Task: estimate the transition-state theory on rev-vdW-DF2//r²SCAN+rVV10 result for the reaction [C6H4N3]* + Hf(NMe2)4 → NMe2* + [C6H4N3]Hf(NMe2)3 (Hf(NMe2)4 = tetrakis(dimethylamido)hafnium) at a full inhibitor layer of benzotriazole (bound by benzotriazole + OH* → C6H4N3* + H2O; 2.1 per nm²), less one molecule per cell, on OH-terminated amorphous SiO<sub>2</sub> (4.1 OH nm⁻²) (1.45 nm² cell, gas at 10 Pa) (remark: not checked against measurements; one patch of a glass that a learned potential made; the reference layer relaxed to a lower form; the slab has a lower form; with estimated vibrations).
Answer: Arrhenius activation energy for desorption of the gaseous product at 250 °C 1.27 eV and log10[k<sub>des</sub>(product) (s⁻¹)] at 250 °C 7.3

Q: What does ωB97X-D3(BJ) give for the gas-phase SiH<sub>2</sub>Cl<sub>2</sub>···AlI<sub>3</sub> adduct formed prior to ligand exchange to SiHCl<sub>2</sub>I and AlHI<sub>2</sub> (singlet)?
A: The Al-H internuclear distance for the bond formed in going from reactants to products is 3.30 Å and the bond order (Mayer) of the Al–H bond formed on going from reactants to products is 0.00.

Task: estimate the PBE0-D4//rev-vdW-DF2 result for solid Co(C6H10)(C5H5) (C6H10 has SMILES C=C(C)C(=C)C) (molecular crystal, space group P21/c, 4 formula units per primitive cell) (remark: the same calculation in rev-vdW-DF2 missed its lab check on differences between like compounds; melting and decomposition are ignored; this method overstates metal-organics' vapor pressures, on average over tenfold; a very soft mode may overstate the entropy and pressure).
Answer: log₁₀[p<sub>vap</sub>(0 °C)/Pa] 1.7, log₁₀[p<sub>vap</sub>(25 °C)/Pa] 2.9, log₁₀[p<sub>vap</sub>(50 °C)/Pa] 3.9, log₁₀[p<sub>vap</sub>(100 °C)/Pa] 5.4 and sublimation temperature T<sub>sub</sub> at a vapour pressure of 1 mmHg 282 K

Q: What does hybrid DFT (HSE06) give for Te vacancy filled by CN in a freestanding 2H-MoTe<sub>2</sub> monolayer (remark: the defect holds the carrier little better than the perfect sheet does; such values missed their lab check)?
A: The (-1/-2) thermodynamic transition level above the valence band edge is 1.76 eV, the (-1/-2) thermodynamic transition level below the conduction band edge is -0.19 eV and the vacuum-aligned ε(-1/-2) is -3.45 eV.